Within PBE, 4H-SiC (space group P63mc) (started as P63mc) is found to have an energy relative to the R3m structure of 0.24 meV/atom.